Calculated properties

## bare TiN(100), reaction [C2H5S]* + Mo(CO)6 → [C2H5S]Mo(CO)5* + CO at a full inhibitor layer of diethyl sulfide (bound by Et2S → C2H5S* + C2H5*; 2.2 per nm²), less one molecule per cell,, 1.78 nm² cell
optB88-vdW//r2SCAN+rVV10 results
remark: not checked against measurements
energy of the adsorbed products relative to the separated reactants: -0.62 eV
overall energy change of reaction from isolated reactants to isolated products: -0.57 eV

## W(110) (clean surface), reaction MoCl5 → MoCl5* (between the inhibitors) at a full inhibitor layer of 1-octanethiol (bound by OctSH → C8H17S* + ½ H2; 6.1 per nm²), less one molecule per cell,, 1.48 nm² cell
optB88-vdW//r2SCAN+rVV10 results
remark: not checked against measurements; the inhibitors move aside, over an unknown barrier
energy of the adsorbed products relative to the separated reactants: -3.49 eV

## amorphous SiO2 with 4.1 OH per nm², reaction O-[C5H10F3Si]* + MoO2Cl2 → O-MoOCl2(O[C5H10F3Si])* at a full inhibitor layer of (dimethylamino)dimethyl(3,3,3-trifluoropropyl)silane (bound by SiMe2(C2H4CF3)(NMe2) + H* → SiC5H10F3* + C2H7N; 2.1 per nm²), 1.45 nm² cell
ωB97M-V//r2SCAN+rVV10 results
remark: not checked against measurements; one patch of a glass that a learned potential made; the slab has a lower form
energy of the adsorbed products relative to the separated reactants: -0.25 eV

## amorphous HfO2 with 6.7 OH per nm², reaction Hf(NMe2)4 → HfC8H24N4(H)* (in which the surface's O-H bond parts, with what it took from the surface in brackets; Hf(NMe2)4 = tetrakis(dimethylamido)hafnium) at a full inhibitor layer of pinacolborane (bound by HBpin + H* → BC6H12O2* + H2; 3.3 per nm²), 1.19 nm² cell
rev-vdW-DF2//r2SCAN+rVV10 results
remark: not checked against measurements; one patch of a glass that a learned potential made
energy of the adsorbed products relative to the separated reactants: 1.61 eV

## Cu(111) (clean surface), reaction HfCl4 → HfCl3* + Cl* at a full inhibitor layer of butyltrihydroxysilane (bound by Si(nBu)(OH)3 → SiC4H11O3* + ½ H2; 5.4 per nm²), 1.48 nm² cell
optB88-vdW//r2SCAN+rVV10 results
remark: not checked against measurements; includes a rearrangement of the surface; other bonds change too; the reference layer relaxed to a lower form
energy of the adsorbed products relative to the separated reactants: 0.45 eV

## β-Si<sub>3</sub>N<sub>4</sub>(0001) (surface coverage per nm²: 6.0 Cl, 6.0 NH), reaction N-H* + RuO4 → N-RuO3(OH)*, 1.50 nm² cell
optB88-vdW//r2SCAN+rVV10 results
remark: not checked against measurements
energy of the adsorbed products relative to the separated reactants: 2.60 eV

## Ru(0001) (clean surface), reaction MoO2(acac)2 → C10H13MoO6* + H* (by C-H scission; MoO2(acac)2 = bis(acetylacetonato)dioxomolybdenum), 1.57 nm² cell
optB88-vdW//r2SCAN+rVV10 results
remark: not checked against measurements; a structure isn't fully relaxed
ΔE<sub>r</sub> for forming the adsorbed products from the non-interacting reactants, with the surface annealed: -3.80 eV

## amorphous MoO3 with 4.1 OH per nm² (a model of molybdenum's native oxide), carrying the product of Ru(dmbd)(CO)3 → Ru(dmbd)(CO)2* + CO, reaction Ru(dmbd)(CO)2* + H2 → Ru(dmbd)(CO)(H2)* + CO, 1.46 nm² cell
r2SCAN+rVV10 results
remark: not checked against measurements; one patch of a glass that a learned potential made; the precursor's own reaction is doubtful
overall energy change of reaction from isolated reactants to isolated products: 1.30 eV